Simulation summary

compound & system & method & remark & result \\
\hline
aqueous cleavage of the Si-O bond of Si(OH)-O at a corner of the cube Si8O12, whose other corners bear H (a cluster model of SiO2) by water (helped by H3PO4) & plus 3 explicit H2O, etchant conc. 1 M, proceeding associatively & ωB97M-V/SMD//B3LYP-D4 & this method missed its lab check & Gibbs energy barrier at 25 °C (largest rise from the reactants or any minimum reached first) 96.0 kJ/mol; log10 of the Eyring rate per bond in s⁻¹ (25 °C, 1 mol/L of etchant) -4.0; log10 of the second-order Eyring rate constant per bond in L mol⁻¹ s⁻¹ (25 °C, dilute limit) -4.0 \\
fluorite calcium fluoride & $\mathrm{La_{Ca}}$ defect, spin-polarized, total moment 0 μB at charge state -1 and 1 μB at charge state -2 & hybrid DFT (HSE06) & - & mass-weighted displacement ΔQ between the charge states (-1/-2) 1.82 amu^½ Å; largest displacement of an atom between the charge states (-1/-2) 0.12 Å \\
m-zirconium dioxide & $\mathrm{Sr_{Zr}}$-$\mathrm{F_{O}}$ complex, charge 0, spin 1/2, on the O site with 3 Zr at a mean 2.09 Å, about C1 symmetry, nucleus: O with 1 O at 2.09 Å and 4 Zr at 2.21 to 2.44 Å, 2.09 Å from the atom with the most spin & hybrid DFT (HSE06) & this charge is never the stable one & isotropic ¹⁷O hyperfine coupling a -78.7 MHz; axial ¹⁷O hyperfine coupling b (A∥ = a + 2b) -67.3 MHz; quadrupole coupling eQVzz/h of ¹⁷O -6.38 MHz; field-gradient asymmetry η 0.03; net spin on the atom (in its Voronoi cell) 0.414 electrons; net s spin on the atom (in its PAW sphere) 0.012 electrons \\
dissociation of adsorbed AlCl into adsorbed Al and Cl on the Al-terminated NiAl(100) surface & - & optB88-vdW//rev-vdW-DF2 & this method puts whole depositions too far uphill & reaction energy (each species adsorbed separately) -0.29 eV \\